one Ar atom on free-standing monolayer 1H-MoSe2 with one Se vacancy in the upper face was studied in r²SCAN+rVV10 (remark: bonds of the sheet break open; new bonds form within the sheet), where its zero-point energy shift of the penetration transition state relative to the free-gas limit equals 0.033 eV.